Calculated properties

At the r2SCAN level, HfNb2N (P4/nmm) shows a formation enthalpy of -0.90 eV/atom.